{"compound": "RbLi4Ti16Ga14Al4", "space_group": "P4/mmm", "method": "r²SCAN+rVV10", "net magnetic moment μ [Bohr magnetons per atom]": 0.00}
{"compound": "KGdZn6Ni12O32", "space_group": "Cm", "method": "r²SCAN+U", "compression modulus [GPa]": 153}
{"compound": "Mg2Pd2Ag", "space_group": "P4/mbm", "method": "DFT (r2SCAN)", "net magnetic moment μ [Bohr magnetons per atom]": 0.00}
{"compound": "Ac4Be3O9", "space_group": "Amm2", "method": "DFT (r2SCAN)", "net magnetic moment μ [Bohr magnetons per atom]": 0.00}
{"compound": "Ga3BN4", "space_group": "Cm", "method": "G0W0@r²SCAN", "bandgap calculated with G0W0 [eV]": 3.99}
{"compound": "La3NTe", "space_group": "Pnma", "method": "r²SCAN+rVV10", "calculated density [g cm⁻³]": 6.91, "signed distance to the hull of all other phases (positive above) [meV per atom]": 32, "E_coh [eV atom⁻¹]": 5.37, "DOS at the Fermi level [per eV per atom]": 0.57}
{"compound": "RbKAgSeCl", "space_group": "Cmc21", "method": "QSGW", "smallest direct gap from quasiparticle self-consistent GW [eV]": 2.60}
{"compound": "ZrZn3Al2", "space_group": "P4/mmm", "method": "DFT (LDA)", "calculated density [g cm⁻³]": 6.22, "signed distance to the hull of all other phases (positive above) [meV per atom]": 37, "DOS at the Fermi level [per eV per atom]": 0.28}